DFT results

| Compound | System | Method | Remark | Result |
|---|---|---|---|---|
| H2O adsorbed on bare NiO(100) | coverage 0.73 per nm², intact | HSE06-D3//r²SCAN+rVV10 | not checked against measurements; no Hubbard U | binding energy to the surface (negative if bound) -0.61 eV |
| SiCl$_2$F$_2$ adsorbed on C54-TiSi$_2$(111) with Si termination | - | RPBE//rev-vdW-DF2 | the same calculation in rev-vdW-DF2 missed its lab check | ΔE$_{ads}$ (negative for stable adsorption) 0.17 eV; formation energy w.r.t. HF(g) + SiH$_4$(g) + HCl(g) + H$_2$(g) -3.52 eV |
| O$_2$/Ru(0001) with 2.5 acac nm⁻² preadsorbed | 1.59 nm² cell, acac: acetylacetonate | rev-vdW-DF2 | this method missed its lab check on clean surfaces; an adsorbed state may be short-lived | ΔE$_{ads}$ (negative for stable adsorption) -2.64 eV |
| iPrOH adsorbed on hydroxylated monoclinic HfO2(-111), with 2.3 terminal OH and 2.3 bridging OH per nm² | coverage 0.76 per nm², intact | rev-vdW-DF2//r²SCAN+rVV10 | not checked against measurements | binding energy to the surface (negative if bound) -1.34 eV |
| SiH2(NHtBu)2 adsorbed on β-Si3N4(0001) with 6.0 F and 6.0 NH per nm² | coverage 0.67 per nm², intact | r²SCAN+rVV10 | not checked against measurements | binding energy to the surface (negative if bound) -0.72 eV |
| Ni(CO)$_4$ adsorbate on the NiAl(110) slab with mixed Al–Ni termination and a pre-existing adlayer of 2.1 C$_2$H$_5$ units per nm² | 0.94 nm² cell | rev-vdW-DF2 | this method missed its lab check on clean surfaces; an adsorbed state may be short-lived | ΔE$_{ads}$ (negative for stable adsorption) -1.69 eV |
| surface-bound SiCl$_4$ on (210)-oriented HfSi (silicon termination, axial lengths b < c < a) | - | r²SCAN+rVV10//rev-vdW-DF2 | the same calculation in rev-vdW-DF2 missed its lab check | ΔE$_{ads}$ (negative for stable adsorption) -0.68 eV; reaction energy to form it from the gases HCl, SiH$_4$ and H$_2$ -4.00 eV |
| Ni(EtCp)2 adsorbed on α-cristobalite SiO2(101) with 4.9 single silanols per nm² | coverage 0.61 per nm², intact | rev-vdW-DF2//r²SCAN+rVV10 | the same calculation in r2SCAN+rVV10 missed its lab check | binding energy to the surface (negative if bound) -0.81 eV |
| H$_2$O adsorbed on the clean β-Ga$_2$O$_3$(010) surface | coverage 0.73 per nm², intact | RPA+rSE@PBEsol//r²SCAN+rVV10 | the surface is metastable, as it has a lower form | binding energy to the surface (negative if bound) -1.58 eV |
| ZrCp(NMe2)3 adsorbed on hydroxylated monoclinic ZrO2(-111), with 4.5 bridging OH per nm² | coverage 0.75 per nm², intact | rev-vdW-DF2//r²SCAN+rVV10 | not checked against measurements | binding energy to the surface (negative if bound) -1.20 eV |
| adsorbed MoCl$_5$ on unpassivated Si(100) with a p(2×2) buckled-dimer reconstruction | coverage 0.85 per nm², intact | HSE06-D3//r²SCAN+rVV10 | the same calculation in r2SCAN+rVV10 missed its lab check; at best metastable, as a reacted form is lower in r2SCAN+rVV10 | binding energy to the surface (negative if bound) -5.22 eV |
| SiI3OC(CH3)(CHC(CH3)(O)) adsorbed on Co/Si-terminated CoSi2(110) | - | r²SCAN+rVV10//rev-vdW-DF2 | the same calculation in rev-vdW-DF2 missed its lab check; a lower, chelated state may have been missed | ΔE$_{ads}$ (negative for stable adsorption) -2.60 eV; E$_f$ vs. CH$_4$(g), H$_2$O(g), SiH$_4$(g), HI(g) and H$_2$(g) 0.90 eV |
| ZnEt2 adsorbed on Ge(100)-(2×1), with one Cl on each dimer atom | coverage 0.78 per nm², intact | RPBE-D3//r²SCAN+rVV10 | not checked against measurements; at best metastable, as a reacted form is lower in r2SCAN+rVV10 | binding energy to the surface (negative if bound) -0.31 eV |
| AlMe3 adsorbed on hydroxylated rutile SnO2(110), with 4.7 terminal OH and 4.7 bridging OH per nm² | coverage 0.78 per nm², intact | r²SCAN+rVV10 | not checked against measurements; depends on the slab's thickness; counts from the monomer, though the vapour can be largely dimers; at best metastable, as a reacted form is lower in r2SCAN+rVV10 | binding energy to the surface (negative if bound) -1.31 eV |
| adsorbed HF on Al/Rh-terminated RhAl(110) | - | RPBE//rev-vdW-DF2 | the same calculation in rev-vdW-DF2 missed its lab check | ΔE$_{ads}$ (negative for stable adsorption) -0.10 eV |
| InCp adsorbed on hydroxylated wurtzite ZnO(10-10), with 3.0 terminal OH, 3.0 bridging OH and 3.0 H2O per nm² | coverage 0.75 per nm², intact | RPBE-D3//r²SCAN+rVV10 | not checked against measurements | binding energy to the surface (negative if bound) -0.47 eV |
| Zr(NEtMe)4 adsorbed on bare Cu(111) | coverage 0.67 per nm², intact | vdW-DF2 | the same calculation in r2SCAN+rVV10 missed its lab check | binding energy to the surface (negative if bound) -0.92 eV |
| GeCl$_4$ adsorbed on a bare anatase TiO$_2$(101) slab | coverage 0.86 per nm², intact | r²SCAN+rVV10 | not checked against measurements; at best metastable, as a reacted form is lower in r2SCAN+rVV10 | binding energy to the surface (negative if bound) -0.71 eV |
| N(CH$_3$)$_3$/Ir(111) adsorption system | - | optB88-vdW//rev-vdW-DF2 | the same calculation in rev-vdW-DF2 missed its lab check | ΔE$_{ads}$ (negative for stable adsorption) -1.47 eV; reaction energy to form it from the gases CH$_4$, NH$_3$ and H$_2$ 1.14 eV |
| SiCl$_4$ adsorbed on fluorinated α-Al$_2$O$_3$(1$\bar{1}$02) with 8.2 terminal F and 8.2 bridging F per nm² | coverage 0.82 per nm², intact | HSE06-D3//r²SCAN+rVV10 | not checked against measurements; the surface is metastable, as it has a lower form; at best metastable, as a reacted form is lower in r2SCAN+rVV10 | binding energy to the surface (negative if bound) -1.42 eV |
| SiCl$_3$CH$_3$ adsorbed on the Si-terminated Mo$_5$Si$_3$(110) surface | - | optB88-vdW//rev-vdW-DF2 | the same calculation in rev-vdW-DF2 missed its lab check | ΔE$_{ads}$ (negative for stable adsorption) -0.53 eV; formation energy w.r.t. CH$_4$(g) + SiH$_4$(g) + HCl(g) + H$_2$(g) -2.99 eV |
| Mo(C$_6$H$_6$)$_2$ on W(110) precovered with 0.5 ML O in threefold hollow sites, (2×1) cell | coverage 0.88 per nm², intact | r²SCAN+rVV10 | not checked against measurements | binding energy to the surface (negative if bound) -1.27 eV |
| SiCl$_3$N(CH$_3$)$_2$ surface species on ScSi(010) with Sc and Si in the topmost layer (axis lengths c < a < b) | - | RPBE//rev-vdW-DF2 | the same calculation in rev-vdW-DF2 missed its lab check; some starts fell apart, so it may be short-lived | ΔE$_{ads}$ (negative for stable adsorption) 0.24 eV; E$_f$ vs. CH$_4$(g), NH$_3$(g), SiH$_4$(g), HCl(g) and H$_2$(g) 0.05 eV |
| AlCl/Rh(211) adsorption system | - | rev-vdW-DF2 | this method missed its lab check | ΔE$_{ads}$ (negative for stable adsorption) -4.04 eV; formation energy E$_f$ with respect to solid aluminum and gaseous HCl and H$_2$ -3.65 eV |